| Formula | Space group | System | Functional | Remark | Result |
|---|---|---|---|---|---|
| BaCuSb | P63/mmc | holes | r2SCAN with spin–orbit coupling | The undoped crystal's own electrons and holes change the coefficient by 10 μV/K or more up to 10²⁰ per cm³ at 300 K, up to 10²⁰ at 600 K and up to 10²⁰ at 900 K, and the second set's often at heavier doping and lower temperature too. Those values, of which some even have their sign reversed, hang on the overlap, and on giving electrons and holes the same relaxation time. r2SCAN can close a real gap. HSE06 gives these bands no gap | maximum PF/τ at 300 K 2.8 ×10¹⁰ W/(m K² s); maximum PF/τ at 600 K 8.8 ×10¹⁰ W/(m K² s); maximum PF/τ at 900 K 18 ×10¹⁰ W/(m K² s) |
| ThNF | R-3m, No. 166 | negative charge carriers (e⁻) | r2SCAN with spin–orbit coupling | - | maximum PF/τ at 300 K 17 ×10¹⁰ W/(m K² s); maximum PF/τ at 600 K 31 ×10¹⁰ W/(m K² s); maximum PF/τ at 900 K 41 ×10¹⁰ W/(m K² s) |
| Sr2MgB2O6 | R-3m, No. 166 | negative charge carriers (e⁻) | HSE06 with spin–orbit coupling | - | maximum PF/τ at 300 K 3.1 ×10¹⁰ W/(m K² s); maximum PF/τ at 600 K 8.6 ×10¹⁰ W/(m K² s); maximum PF/τ at 900 K 16 ×10¹⁰ W/(m K² s) |
| NaLi3N4H8 | I-4, No. 82 | negative charge carriers (e⁻) | r2SCAN with spin–orbit coupling | - | maximum PF/τ at 300 K 3.1 ×10¹⁰ W/(m K² s); maximum PF/τ at 600 K 8.5 ×10¹⁰ W/(m K² s); maximum PF/τ at 900 K 15 ×10¹⁰ W/(m K² s) |
| Zn2GeSiN4 | I-4, No. 82 | positive charge carriers (holes) | r2SCAN with spin–orbit coupling | - | maximum PF/τ at 300 K 53 ×10¹⁰ W/(m K² s); maximum PF/τ at 600 K 76 ×10¹⁰ W/(m K² s); maximum PF/τ at 900 K 80 ×10¹⁰ W/(m K² s) |
| PbBaSi2O6 | Cmcm, No. 63 | negative charge carriers (e⁻) | r2SCAN with spin–orbit coupling | - | maximum PF/τ at 300 K 11 ×10¹⁰ W/(m K² s); maximum PF/τ at 600 K 18 ×10¹⁰ W/(m K² s); maximum PF/τ at 900 K 23 ×10¹⁰ W/(m K² s) |
| CdMg3O4 | Pmn21, No. 31 | negative charge carriers (e⁻) | r2SCAN with spin–orbit coupling | - | maximum PF/τ at 300 K 2.4 ×10¹⁰ W/(m K² s); maximum PF/τ at 600 K 6.6 ×10¹⁰ W/(m K² s); maximum PF/τ at 900 K 12 ×10¹⁰ W/(m K² s) |
| perovskite ZrBaS3 | Pnma, No. 62 | negative charge carriers (e⁻) | r2SCAN with spin–orbit coupling | - | maximum PF/τ at 300 K 21 ×10¹⁰ W/(m K² s); maximum PF/τ at 600 K 51 ×10¹⁰ W/(m K² s); maximum PF/τ at 900 K 78 ×10¹⁰ W/(m K² s) |
| Ba2GeAs2 | P21/c, No. 14 | positive charge carriers (holes) | r2SCAN with spin–orbit coupling | The undoped crystal's own electrons and holes change the coefficient by 10 μV/K or more up to 10¹⁸ per cm³ at 600 K and up to 10¹⁹ at 900 K, and the second set's often at heavier doping and lower temperature too. Those values, of which some even have their sign reversed, hang on the gap, and on giving electrons and holes the same relaxation time. r2SCAN usually makes a gap too narrow. HSE06 gives these bands a gap of 0.91 eV | maximum PF/τ at 300 K 5.3 ×10¹⁰ W/(m K² s); maximum PF/τ at 600 K 14 ×10¹⁰ W/(m K² s); maximum PF/τ at 900 K 18 ×10¹⁰ W/(m K² s) |
| SnMgAg2Te4 | I-42m, No. 121 | negative charge carriers (e⁻) | HSE06 with spin–orbit coupling | - | maximum PF/τ at 300 K 4.3 ×10¹⁰ W/(m K² s); maximum PF/τ at 600 K 13 ×10¹⁰ W/(m K² s); maximum PF/τ at 900 K 23 ×10¹⁰ W/(m K² s) |
| Sr3Hf2O7 | Ccce | electrons | r2SCAN with spin–orbit coupling | - | max. power factor/τ (Seebeck magnitude ≥ 100 μV/K, T = 300 K) 11 ×10¹⁰ W/(m K² s) |
| TaSr3NaO6 | R-3c, No. 167 | positive charge carriers (holes) | HSE06 with spin–orbit coupling | - | maximum PF/τ at 300 K 13 ×10¹⁰ W/(m K² s); maximum PF/τ at 600 K 18 ×10¹⁰ W/(m K² s); maximum PF/τ at 900 K 18 ×10¹⁰ W/(m K² s) |
| La3SbO3 | C2/m | holes | HSE06 with spin–orbit coupling | - | maximum PF/τ at 300 K 22 ×10¹⁰ W/(m K² s); maximum PF/τ at 600 K 49 ×10¹⁰ W/(m K² s); maximum PF/τ at 900 K 66 ×10¹⁰ W/(m K² s) |
| Sr2BaAsN | P4/mmm, No. 123 | negative charge carriers (e⁻) | HSE06 with spin–orbit coupling | - | max. power factor/τ (Seebeck magnitude ≥ 100 μV/K, T = 300 K) 3.4 ×10¹⁰ W/(m K² s) |
| V2Zn4O9 | P21, No. 4 | positive charge carriers (holes) | HSE06 | - | maximum PF/τ at 300 K 10 ×10¹⁰ W/(m K² s); maximum PF/τ at 600 K 16 ×10¹⁰ W/(m K² s); maximum PF/τ at 900 K 16 ×10¹⁰ W/(m K² s) |
| SnZnF4 | P-1, No. 2 | negative charge carriers (e⁻) | HSE06 with spin–orbit coupling | - | max. power factor/τ (Seebeck magnitude ≥ 100 μV/K, T = 300 K) 3.8 ×10¹⁰ W/(m K² s); max. power factor/τ (Seebeck magnitude ≥ 100 μV/K, T = 600 K) 12 ×10¹⁰ W/(m K² s) |